formula & space group & system & method & remark & largest single-site spin moment (m$_{max}$) [μ_B] \\
\hline
VZrSi$_{2}$O$_{7}$ & C2, No. 5 & - & SCAN+rVV10 & - & 2.622 \\
CoFCl & P2$_{1}$/m, No. 11 & - & DFT-LDA & - & 2.498 \\
Sr3VN3 & Cmcm & neutral N interstitial, 28-atom cell & HISS & doubtful: differences from other cells or methods may come from unequal k-meshes, smearings or other settings & 0.661 \\
Rb2Ni3S4 & Fmmm & (110) surface, 7.5 Å film & HISS & - & 0.817 \\
Sr2IrCuO6 & I4/m & - & HSE & not the ground state & 1.446 \\
NiTa2O6 & P42/mnm & Cr substituting for Ni, 1 in 4 & GGA-PBEsol & doubtful & 2.494 \\
Ba2CuP2O8 & - & (001) film, about 13 Å thick & HISS & not the ground state & 0.795 \\
Pt$_{2}$SnVSe$_{8}$ & P2/m, No. 10 & - & HSE & - & 1.881 \\